Calculated properties

Ta4Cr2N3 (C2/m) | PBEsol | mean distance from the Cr site to its 3 nearest neighbours: 2.007 Å